We ran AK13 on In3Sc2N5 (space group C2/m) (+3% uniaxial strain along [001]) and found that its electron effective mass is 0.22 electron masses. When AsFBr2 (space group Cm, no. 8) (lattice fixed to that of AsFCl2) is calculated with mTASK (remark: doubtful), the electron effective mass is 0.98 electron masses. When Li2MgGeTe4 (space group I-4, no. 82) is calculated with PBEsol (remark: doubtful), the electron effective mass is 0.61 electron masses. We ran r2SCAN on CdSiO3 (space group P21/c, no. 14) and found that its electron effective mass is 0.39 electron masses. We ran PBEsol on KLaSn2O6 (space group P4/mmm, no. 123) (uniaxially strained by -2.4% along [100]) and found that its electron effective mass is 0.22 electron masses. We ran rVV10 on C3H12GaN (space group R3m, no. 160) (remark: doubtful) and found that its electron effective mass is 2.17 electron masses. When wurtzite CdS (space group P63mc, no. 186) (uniaxially strained by -0.5% along [1-100]) is calculated with rSCAN, the electron effective mass is 0.14 electron masses. In the lab, unstrained CdS (P63mc) shows an electron mass of 0.21 m_e (average weighted mass). When Ta2MoO8 (space group Cmm2, no. 35) (under +4.5% shear between [010] and [001]) is calculated with PBEsol (remark: doubtful: the cells may differ in a second way, such as a distortion that only some of them made, so their differences needn't come from the stated change), the electron effective mass is 0.65 electron masses.